Calculated properties

According to PBEsol, Ga3InO6 (#8) has an electron effective mass of 0.21 electron masses.

According to PW91, NaMgHBr2 (Pmmm) has an electron effective mass of 0.38 electron masses.

According to PBE, Ge5Si9 (#8) (+2.4% shear, axes [001] and [010]) has an electron effective mass of 0.26 electron masses.

According to PBE, GeO8SiSn2 (#47) has an electron effective mass of 0.20 electron masses.

At the PBEsol level, ScGaN2 (R-3m) (+0.75% uniaxial strain along [0001]) shows an electron effective mass of 0.50 electron masses.

As measured, unstrained CSi (alpha, wurtzite, P63mc) has an electron mass of 0.6 m_e (300 K). According to rev-vdW-DF2, CSi (#187) (+2% uniaxial strain parallel to [1-100]) has an electron effective mass of 0.37 electron masses.

At the PBE level, Ba2BiO6Ta (#225) (in the Pb2BiTaO6 lattice) shows an electron effective mass of 0.84 electron masses.

According to PBEsol, Al3BiAs2O12 (C2) has an electron effective mass of 1.89 electron masses.

According to PBEsol, InN5Sc3Y (#8) (biaxially strained by -1.5% in the (010) plane) has an electron effective mass of 0.40 electron masses.

According to optB88-vdW, Bi2GeSb2Te7 (#156) has an electron effective mass of 0.13 electron masses.

According to r2SCAN, B2O3 (R-3c) (+1% biaxial strain in the (0001) plane) has an electron effective mass of 0.66 electron masses.

At the PBEsol level, HfMgO3 (#140) shows an electron effective mass of 0.31 electron masses.